Simulation summary

[r2SCAN] tetragonal MgRh5Ga4 (P4/mmm, tetragonal): mean interband ε2 from 800 to 2500 nm = 23
[r2SCAN] hexagonal AuZn3 (P63/mmc, hexagonal): mean interband ε2 from 800 to 2500 nm = 22
[r2SCAN] tetragonal ordered Hf2.5Ti0.5In2 (P4/mmm, tetragonal): mean interband ε2 from 800 to 2500 nm = 29
[r2SCAN] monoclinic Ca2Ge2Si (C2/m, monoclinic): mean interband ε2 from 800 to 2500 nm = 20
[r2SCAN] rhombohedral NbBe3 (R-3m, rhombohedral): mean interband ε2 from 800 to 2500 nm = 43
[r2SCAN] monoclinic Ti4C3 (C2/m, monoclinic): mean interband ε2 from 800 to 2500 nm = 26
[r2SCAN] HoRu4B4 (I41/acd): mean interband ε2 from 800 to 2500 nm = 29
[r2SCAN] tetragonal MgAu7 (I4/mmm, tetragonal): mean interband ε2 from 800 to 2500 nm = 36
[r2SCAN] tetragonal YNiP2 (I-4m2, tetragonal): mean interband ε2 from 800 to 2500 nm = 18
[r2SCAN] orthorhombic Nb3GeC (Cmcm, orthorhombic): mean interband ε2 from 800 to 2500 nm = 41
[r2SCAN] orthorhombic La2RhPt9 (Cmmm, orthorhombic): mean interband ε2 from 800 to 2500 nm = 48
[r2SCAN] tetragonal Mg2Rh4GaSi (P4/mmm, tetragonal): mean interband ε2 from 800 to 2500 nm = 20
[r2SCAN] CaAuZn2Sn (I4mm): mean interband ε2 from 800 to 2500 nm = 13
[r2SCAN] orthorhombic CaYNi2Si4 (Amm2, orthorhombic): mean interband ε2 from 800 to 2500 nm = 22
[r2SCAN] orthorhombic Ti5Ir6Zn (Immm, orthorhombic): mean interband ε2 from 800 to 2500 nm = 24
[r2SCAN] Sc3NiGa3Sn2 (P-62m): mean interband ε2 from 800 to 2500 nm = 22
[r2SCAN] tetragonal Ta2VMn3 (P4/mmm, tetragonal): mean interband ε2 from 800 to 2500 nm = 19
[r2SCAN] hexagonal BaNi6Ga4 (P-6m2, hexagonal): mean interband ε2 from 800 to 2500 nm = 44
[r2SCAN] Sc4AgZn2Ga (R-3m): mean interband ε2 from 800 to 2500 nm = 15
[r2SCAN] Ta2WRh (P4/mmm): mean interband ε2 from 800 to 2500 nm = 38
[r2SCAN] Zr3PdPt2ZnIn2 (Amm2): mean interband ε2 from 800 to 2500 nm = 25
[r2SCAN] tetragonal La2Mo2N5 (P4/mmm, tetragonal): mean interband ε2 from 800 to 2500 nm = 14
[r2SCAN] rhombohedral Mo3C2 (R-3c, rhombohedral): mean interband ε2 from 800 to 2500 nm = 46
[r2SCAN] orthorhombic Ta3Al (Cmcm, orthorhombic): mean interband ε2 from 800 to 2500 nm = 47
[r2SCAN] orthorhombic CoGa2 (Fddd, orthorhombic): mean interband ε2 from 800 to 2500 nm = 29
[r2SCAN] orthorhombic Ta5NbRu6 (Immm, orthorhombic): mean interband ε2 from 800 to 2500 nm = 34
[r2SCAN] orthorhombic CaY5Zn6 (Cmmm, orthorhombic): mean interband ε2 from 800 to 2500 nm = 17
[r2SCAN] orthorhombic Nb4Ir5Ga (Pmmm, orthorhombic): mean interband ε2 from 800 to 2500 nm = 38
[r2SCAN] tetragonal BaPdCuSb2 (P4/nmm, tetragonal): mean interband ε2 from 800 to 2500 nm = 24
[r2SCAN] monoclinic Ta4NbIn (C2/m, monoclinic): mean interband ε2 from 800 to 2500 nm = 48
[r2SCAN] orthorhombic Rh5Ir6Zn (Immm, orthorhombic): mean interband ε2 from 800 to 2500 nm = 121
[r2SCAN] trigonal Rh2Ir (P-3m1, trigonal): mean interband ε2 from 800 to 2500 nm = 64